| Formula | Space group | System | Theory | Remark | Result |
|---|---|---|---|---|---|
| trigonal tellurium | P3₁21 | point defect C_{Te} | r2SCAN+rVV10 with HSE06 band edges | an unsure finite-size correction; a charge may not be stable; unreliable, as a larger cell changes the relaxation energy greatly; this method missed its lab check on levels | relaxation energy (hole capture at charge -2) 0.14 eV |
| diamond cubic silicon | Fd3̄m | nearest-neighbor Fᵢ–Zn_{Si} pair, net spin 1 μB at charge 0 and 0 μB at charge -1 | DD-r2SCAN | such values missed their lab check | relaxation energy (charge 0, from the geometry of charge -1) 0.14 eV; Huang Rhys factor (charge 0, from the geometry of charge -1) 6.7; effective phonon energy (charge 0, along the 0/-1 configuration coordinate) 21 meV; relaxation energy (charge -1, from the geometry of charge 0) 0.18 eV; Huang Rhys factor (charge -1, from the geometry of charge 0) 7.1; effective phonon energy (charge -1, along the 0/-1 configuration coordinate) 25 meV |
| quartz-type germania | - | point defect F_{O}, net spin 0 μB at charge +1 and 1 μB at charge 0 | HSE06 hybrid DFT | one charge is never the lowest (negative U); such values missed their lab check | relaxation energy (charge +1, from the geometry of charge 0) 2.43 eV |
| 4H-SiC | P63mc | As on Si's site next to a vacancy of Si, on the quasi-cubic site of Si and the quasi-cubic site of Si, net spin 2 μB at charge -1 and 1 μB at charge -2 | HISS | the spin is unsure; such values missed their lab check | relaxation energy (charge -1, from the geometry of charge -2) 0.44 eV; Huang Rhys factor (charge -1, from the geometry of charge -2) 5.9; effective phonon energy (charge -1, along the -1/-2 configuration coordinate) 68 meV; relaxation energy (charge -2, from the geometry of charge -1) 0.45 eV; Huang Rhys factor (charge -2, from the geometry of charge -1) 5.8; effective phonon energy (charge -2, along the -1/-2 configuration coordinate) 71 meV |
| wurtzite AlN | P63mc | Sr on Al's site, net spin 3 μB at charge +2 and 2 μB at charge +1, in a metastable form at charge +1 | HSE06 hybrid DFT | the spin is unsure; such values missed their lab check | relaxation energy (charge +2, from the geometry of charge +1) 0.69 eV; Huang Rhys factor (charge +2, from the geometry of charge +1) 16; effective phonon energy (charge +2, along the +2/+1 configuration coordinate) 36 meV; relaxation energy (charge +1, from the geometry of charge +2) 0.62 eV; Huang Rhys factor (charge +1, from the geometry of charge +2) 13; effective phonon energy (charge +1, along the +2/+1 configuration coordinate) 38 meV |
| beta-gallium(III) oxide | C2/m | nearest-neighbor Hᵢ–C_{O} pair, on the O site with 3 Ga neighbours at a mean 1.91 Å, net spin 1 μB at charge 0 and 0 μB at charge -1 | DD-r2SCAN | one charge is never the lowest (negative U); such values missed their lab check | relaxation energy (charge 0, from the geometry of charge -1) 1.18 eV; Huang Rhys factor (charge 0, from the geometry of charge -1) 28; effective phonon energy (charge 0, along the 0/-1 configuration coordinate) 37 meV; relaxation energy (charge -1, from the geometry of charge 0) 1.24 eV; Huang Rhys factor (charge -1, from the geometry of charge 0) 28; effective phonon energy (charge -1, along the 0/-1 configuration coordinate) 39 meV |
| α-Al2O3 | R-3c | C on Al's site next to a vacancy of O, net spin 1 μB at charge 0 and 2 μB at charge -1 | r2SCAN meta-GGA | it has rearranged away from the named sites; one charge is never the lowest (negative U); the same atoms are lower as another defect; a lower electronic state was found; such values missed their lab check | relaxation energy (charge 0, from the geometry of charge -1) 1.85 eV; relaxation energy (charge -1, from the geometry of charge 0) 3.72 eV |
| alpha-quartz silicon dioxide | - | nearest-neighbor V_{Si}–P_{Si} pair, net spin 1 μB at charge 0 and 0 μB at charge -1, in a metastable form at charge -1 | HISS | such values missed their lab check | relaxation energy (charge 0, from the geometry of charge -1) 2.20 eV; relaxation energy (charge -1, from the geometry of charge 0) 2.36 eV |
| monoclinic hafnia | P2₁/c | nearest-neighbor La_{Hf}–C_{O} pair, on the O site with 4 Hf neighbours at a mean 2.20 Å, net spin 0 μB at charge -1 and 1 μB at charge -2, in a metastable form at charge -2 | DD-r2SCAN | a lower electronic state was found; from an extrapolated curve; such values missed their lab check | relaxation energy (charge -2, from the geometry of charge -1) 2.90 eV; Huang Rhys factor (charge -2, from the geometry of charge -1) 97 |
| anatase titania | I4₁/amd | point defect Mg_{Ti}, net spin 1 μB at charge -1 and 0 μB at charge -2 | DD-r2SCAN | one charge is never the lowest (negative U); from an extrapolated curve; such values missed their lab check | relaxation energy (charge -1, from the geometry of charge -2) 1.31 eV; Huang Rhys factor (charge -1, from the geometry of charge -2) 30 |
| hexagonal cadmium selenide | - | point defect Pd_{Cd} | HSE06 hybrid DFT | unreliable, as a larger cell changes the relaxation energy greatly | relaxation energy (hole capture at charge -1) 0.24 eV; mean phonon energy (hole capture at charge -1) 18 meV |
| wurtzite zinc(II) oxide | - | nearest-neighbor V_{O}–Mg_{Zn} pair, net spin 1 μB at charge +1 and 0 μB at charge 0 | HISS | one charge is never the lowest (negative U); the pair isn't bound at some charges; such values missed their lab check | relaxation energy (charge +1, from the geometry of charge 0) 1.30 eV; Huang Rhys factor (charge +1, from the geometry of charge 0) 69; effective phonon energy (charge +1, along the +1/0 configuration coordinate) 17 meV; relaxation energy (charge 0, from the geometry of charge +1) 1.20 eV; Huang Rhys factor (charge 0, from the geometry of charge +1) 49; effective phonon energy (charge 0, along the +1/0 configuration coordinate) 21 meV |